r2SCAN+rVV10 predicts that Ge3 I6 Si1 (P3m1, No. 156) has a net spin moment of 0.0 μB/atom.

PBE predicts that I3 Tl1 Yb1 (Cmcm, No. 63) has a net spin moment of 0.0 μB/atom.

r2SCAN+rVV10 gives AuAlTe2 (I-42d) a net spin moment of 0.0 μB/atom.

r2SCAN predicts that Be2 La1 Rh2 (I4/mmm, No. 139) has a net spin moment of 0.0 μB/atom.